DFT results

At the rev-vdW-DF2 level, the dissociation of adsorbed CCNH into adsorbed CCN and H on Pt(111) shows a nitrogen-hydrogen distance in the activated complex (bond being broken) of 1.29 Å, a modulus of the imaginary harmonic frequency of the transition structure on a rigid slab of 1003 cm-1, a net charge on the adsorbate at the saddle point (Bader partitioning) of -0.14 e and a ZPE(TS) − ZPE(reactant state) of -0.19 eV.
At the rev-vdW-DF2 level, the reaction of adsorbed NH3 with adsorbed O to form adsorbed NH2 and adsorbed OH on the Al-terminated (10-11) facet of Ni2Al3 shows a nitrogen-hydrogen distance in the activated complex (bond being broken) of 1.36 Å, a H···O distance in the TS geometry (bond making) of 1.19 Å, a modulus of the imaginary harmonic frequency of the transition structure on a rigid slab of 840 cm-1, a net charge on the adsorbate at the saddle point (Bader partitioning) of -1.72 e and a ZPE(TS) − ZPE(reactant state) of -0.13 eV.
At the rev-vdW-DF2 level, the reaction CHCNH2* → CHCNH* + H* on Al/Cu-terminated η2-CuAl(001) (axes b < c < a) shows a nitrogen-hydrogen distance in the activated complex (bond being broken) of 1.64 Å, a modulus of the imaginary harmonic frequency of the transition structure on a rigid slab of 1167 cm-1, a net charge on the adsorbate at the saddle point (Bader partitioning) of -2.07 e and a ZPE(TS) − ZPE(reactant state) of -0.26 eV.
According to rev-vdW-DF2, the loss of one H atom from adsorbed NH3 to the Rh(111) surface, leaving NH2* and H*, at a CO precoverage of 9.9 per nm² (surface cell area 1.01 nm²) has a nitrogen-hydrogen distance in the activated complex (bond being broken) of 1.74 Å, a modulus of the imaginary harmonic frequency of the transition structure on a rigid slab of 880 cm-1, a net charge on the adsorbate at the saddle point (Bader partitioning) of -0.04 e and a ZPE(TS) − ZPE(reactant state) of -0.29 eV.